DFT results

compound & symmetry & case & theory & calculated largest energy gap near the Fermi level [eV] & calculated energy separation between the highest filled and lowest empty states [eV] \\
\hline
Rb$_{3}$WO$_{3}$F$_{3}$ & R3, No. 146 & oxygen-site sulfur, site fraction 1/9 & HSE & 4.194 & 4.194 \\